DFT results

compound	theory	remark	minimum energy thermochemically required for the reaction at 0 K [eV]
the gas-phase dissociative ionization e⁻ + SeCl4 → SeCl3 + Cl⁺ + 2 e⁻	PBE0-D3(BJ)//ωB97X-D3(BJ)	not checked against measurements	14.84
gas-phase electron-impact dissociative ionization e + NiI(NH2) → NiI⁺ + NH2 + 2e	B2GP-PLYP-D3(BJ)//ωB97X-D3(BJ)	not checked against measurements; a ground state's spin is unsure; an electronic state is unsure	11.60